Simulation summary

isolated slab with 6 metal-atom layers built from bulk ferroelectric Pca21 ZrO2 in the (100) orientation, c as the polar axis, biaxial strain of +3%, no adsorbates | HSE06 on r²SCAN+rVV10 geometries (remark: not checked against measurements; it may have no barrier to the lower form; only metastable; the k-mesh can miss a band edge) | IE (higher-E_vac face) 8.05 eV | E_vac − E_VBM at the surface with the lower E_vac 7.90 eV | EA (higher-vacuum-level surface) 3.04 eV | electron affinity (E_vac − EC), lower-E_vac surface 2.90 eV | calculated band gap (counting any surface states) 5.0 eV
a free-standing (110) film of 4 cation layers cut from non-polar orthorhombic (Pbcn) HfO2, indexed on a 4.9 × 5.7 × 5.2 Å cell, with 2 H2O taken up on each face per 39 Å² cell | r²SCAN+rVV10 (remark: the same calculation in HSE06 missed its lab check; sensitive to the arrangement of H; the k-mesh can miss a band edge) | ionisation potential from the bulk valence band maximum averaged over the two faces 7.39 eV